Q: What does r2SCAN meta-GGA give for SrPbGeO$_4$ (P2$_1$2$_1$2$_1$, No. 19) (at 300 K)?
A: The lattice contribution to the thermal conductivity parallel to a is 1.5 W/(m·K), the b-axis lattice thermal conductivity is 1.4 W/(m·K) and the lattice thermal conductivity along [001] is 1.7 W/(m·K).